Simulation summary

1. gaseous BEtCl, name: chloro(ethyl)boron: r2SCAN-D4//ωB97X-D3(BJ) (remark: not checked against measurements) vertical ionization energy 7.97 eV, vertical electron affinity -0.12 eV, adiabatic electron affinity 0.45 eV, anion vertical detachment energy 0.93 eV